First-principles data

C$_{7}$H$_{5}$CuN$_{6}$S (space group #14) by r2SCAN+rVV10 -> Pugh's ductility index (B/G) 3.36, longitudinal speed of sound 3.97 km/s, transverse sound velocity 1.83 km/s, average acoustic velocity 2.06 km/s, θ$_{Debye}$ 277 K, κ$_{min}$ 0.86 W/(m K)
Zr$_{2}$Ti$_{3}$Nb$_{2}$ (space group #12) by r2SCAN meta-GGA (remark: metallic, and in good metals electrons carry most of the heat) -> Pugh's ductility index (B/G) 5.72, longitudinal speed of sound 4.56 km/s, transverse sound velocity 1.72 km/s, average acoustic velocity 1.95 km/s, θ$_{Debye}$ 217 K, κ$_{min}$ 0.62 W/(m K)
Ca3Y3MgTe8 (space group R-3m) by r2SCAN+rVV10 (remark: metallic, and in good metals electrons carry most of the heat) -> Pugh's ductility index (B/G) 1.64, longitudinal speed of sound 4.08 km/s, transverse sound velocity 2.37 km/s, average acoustic velocity 2.63 km/s, θ$_{Debye}$ 247 K, κ$_{min}$ 0.49 W/(m K)
NaNdFeWO6 (space group P21) by r2SCAN+U -> Pugh's ductility index (B/G) 2.48, longitudinal speed of sound 5.45 km/s, transverse sound velocity 2.79 km/s, average acoustic velocity 3.13 km/s, θ$_{Debye}$ 405 K, κ$_{min}$ 1.2 W/(m K)
La$_{3}$Au$_{4}$Zn$_{7}$ (space group #12) by r2SCAN meta-GGA (remark: metallic, and in good metals electrons carry most of the heat) -> Pugh's ductility index (B/G) 3.17, longitudinal speed of sound 3.55 km/s, transverse sound velocity 1.67 km/s, average acoustic velocity 1.88 km/s, θ$_{Debye}$ 206 K, κ$_{min}$ 0.52 W/(m K)
matlockite-type BaIF (space group P4/nmm) by r2SCAN+rVV10 -> Pugh's ductility index (B/G) 1.90, longitudinal speed of sound 3.30 km/s, transverse sound velocity 1.83 km/s, average acoustic velocity 2.04 km/s, θ$_{Debye}$ 199 K, κ$_{min}$ 0.42 W/(m K)
BaCu$_{2}$SnGe (space group #129) by r2SCAN meta-GGA (remark: metallic, and in good metals electrons carry most of the heat) -> Pugh's ductility index (B/G) 1.77, longitudinal speed of sound 4.10 km/s, transverse sound velocity 2.32 km/s, average acoustic velocity 2.58 km/s, θ$_{Debye}$ 276 K, κ$_{min}$ 0.63 W/(m K)
CdZn$_{4}$Se$_{5}$ (space group #156) by r2SCAN meta-GGA -> Pugh's ductility index (B/G) 2.44, longitudinal speed of sound 4.20 km/s, transverse sound velocity 2.17 km/s, average acoustic velocity 2.42 km/s, θ$_{Debye}$ 251 K, κ$_{min}$ 0.57 W/(m K)